DFT results

monoclinic hafnia, N–S complex (NO–SO); hybrid DFT (HSE06) (remark: N_O–S_O(+7) has rearranged away from the named sites; N_O–S_O(+7) may not be converged; a level of N_O–S_O may be missing); metastable charge-state transition level (7+/6+) referenced to the VBM 2.30 eV; metastable charge-state transition level (7+/6+) under the CBM 3.39 eV
monoclinic zirconium dioxide in P21/c, #14, Ca–Hf complex (CaZr–HfZr); hybrid DFT (HSE06); metastable charge-state transition level (-/2-) referenced to the VBM 0.83 eV; metastable charge-state transition level (-/2-) under the CBM 4.37 eV
wurtzite GaN in P63mc, F on N's site next to Sn on Ga's site; DFT (r2SCAN); metastable charge-state transition level (3+/2+) referenced to the VBM 0.73 eV; metastable charge-state transition level (2+/+) referenced to the VBM 0.63 eV
HfZrO4 in Pc, Al on Hf's site next to Y on Zr's site, an ordered alloy; hybrid DFT (HSE06); metastable charge-state transition level (-/2-) referenced to the VBM 1.25 eV; metastable charge-state transition level (-/2-) under the CBM 4.34 eV
quartz (silicon dioxide) in P3221, #154, Hf–vacancy complex (HfSi–VO); hybrid DFT (HSE06); metastable charge-state transition level (+/0) referenced to the VBM 2.52 eV; metastable charge-state transition level (+/0) under the CBM 5.26 eV
monoclinic gallium(III) oxide, N–Zn complex (NO–ZnGa); DFT (r2SCAN) (remark: the host may rearrange around N_O–Zn_Ga(+4)); metastable charge-state transition level (5+/4+) referenced to the VBM -0.91 eV